Computed values

trimethylsilyl chloride on clean Ir(111), molecularly adsorbed at 0.98 per nm² by r²SCAN+rVV10 (remark: at best metastable, as a reacted form is lower in r2SCAN+rVV10) → shortest bond from adsorbate Cl to surface Ir 2.58 Å, largest adsorption-induced change in Si-Cl bond length 0.063 Å, largest adsorption-induced change in Si-C bond length -0.010 Å